an O vacancy holding one H in amorphous In-Mg oxide (In:Mg = 5:1); DD-PBE0 (remark: a learned potential made the glass; not checked against measurements); σ over sites of the H insertion energy per atom, from H2 gas into the vacancy, empty charge state 0, filled charge state +1, E_F = CBM: 0.24 eV; σ over sites of the H insertion energy per atom, from H2 gas into the vacancy, empty charge state +2, filled charge state +1, E_F = CBM: 0.47 eV